Computed values

compound & space group & case & theory & remark & result \\
\hline
4H-SiC & P63mc & N on C's site next to N on C's site, in its lowest form at each charge & DD-r2SCAN & not checked against measurements & lowest eigenvalue of the elastic dipole tensor in charge state 0 (positive for lattice expansion) -8.3 eV; intermediate eigenvalue of the elastic dipole tensor in charge state 0 (positive for lattice expansion) -4.0 eV; maximum eigenvalue of the elastic dipole tensor P$_{ij}$ for q = 0 (positive = expansive) 9.1 eV \\
HfZrO4 & Pc & F on O's site next to Y on Zr's site, an ordered alloy, in its lowest form at each charge & r2SCAN & not checked against measurements & lowest principal value of the force dipole tensor at defect charge q = -2, Fermi level at the top of the valence band (positive when it dilates the crystal) 5.7 eV; intermediate principal value of the elastic dipole tensor (positive = expansive) for charge state -2, Fermi level at the VBM 14.5 eV; most positive principal value of the elastic dipole tensor for charge state -2, Fermi level pinned at the VBM (positive for an expansive defect) 21.9 eV \\
beta-Si$_{3}$N$_{4}$ & - & complex formed by Ti substituting for Si and an interstitial H atom (Ti$_\text{Si}$–H$_\text{i}$), lowest-energy structure taken separately for each charge & DD-r2SCAN & not checked against measurements & lowest principal value of the force dipole tensor at defect charge q = -1, Fermi level at the top of the valence band (positive when it dilates the crystal) 9.3 eV; intermediate principal value of the elastic dipole tensor (positive = expansive) for charge state -1, Fermi level at the VBM 17.0 eV; most positive principal value of the elastic dipole tensor for charge state -1, Fermi level pinned at the VBM (positive for an expansive defect) 22.5 eV \\
diamond-cubic Ge & - & complex formed by C on a lattice site and N on a lattice site (C$_\text{Ge}$–N$_\text{Ge}$), lowest-energy structure taken separately for each charge & DD-r2SCAN & - & lowest eigenvalue of the elastic dipole tensor in charge state 0 (positive for lattice expansion) -24.7 eV; intermediate eigenvalue of the elastic dipole tensor in charge state 0 (positive for lattice expansion) -24.7 eV; maximum eigenvalue of the elastic dipole tensor P$_{ij}$ for q = 0 (positive = expansive) 0.2 eV \\
monoclinic HfO$_{2}$ & P2$_{1}$/c, No. 14 & complex formed by Lu substituting for Hf and an interstitial Cu atom (Lu$_\text{Hf}$–Cu$_\text{i}$), lowest-energy structure taken separately for each charge & HSE06 & not checked against measurements & lowest eigenvalue of the elastic dipole tensor in charge state 0 (positive for lattice expansion) 10.8 eV; intermediate eigenvalue of the elastic dipole tensor in charge state 0 (positive for lattice expansion) 14.7 eV; maximum eigenvalue of the elastic dipole tensor P$_{ij}$ for q = 0 (positive = expansive) 18.1 eV \\
rutile SnO$_{2}$ & P4$_{2}$/mnm, No. 136 & Ir substituting for Sn (Ir$_\text{Sn}$), lowest-energy structure taken separately for each charge & DD-r2SCAN & the supercell may bias an open shell's anisotropy; not checked against measurements & lowest principal value of the force dipole tensor at defect charge q = +1, Fermi level at the top of the valence band (positive when it dilates the crystal) -9.1 eV; intermediate principal value of the elastic dipole tensor (positive = expansive) for charge state +1, Fermi level at the VBM -6.1 eV; most positive principal value of the elastic dipole tensor for charge state +1, Fermi level pinned at the VBM (positive for an expansive defect) -4.8 eV \\
alpha-quartz SiO2 & P3221 & Mg on Si's site next to interstitial K, in its lowest form at each charge & HSE06 & the supercell may bias an open shell's anisotropy; depends on the cell's size; not checked against measurements & lowest eigenvalue of the elastic dipole tensor in charge state 0 (positive for lattice expansion) 4.2 eV; intermediate eigenvalue of the elastic dipole tensor in charge state 0 (positive for lattice expansion) 5.5 eV; maximum eigenvalue of the elastic dipole tensor P$_{ij}$ for q = 0 (positive = expansive) 17.6 eV \\
wurtzite GaN & - & complex formed by F substituting for N and In substituting for Ga (F$_\text{N}$–In$_\text{Ga}$), lowest-energy structure taken separately for each charge & DD-r2SCAN & not checked against measurements & lowest principal value of the force dipole tensor at defect charge q = +2, Fermi level at the top of the valence band (positive when it dilates the crystal) 12.1 eV; intermediate principal value of the elastic dipole tensor (positive = expansive) for charge state +2, Fermi level at the VBM 17.7 eV; most positive principal value of the elastic dipole tensor for charge state +2, Fermi level pinned at the VBM (positive for an expansive defect) 19.7 eV \\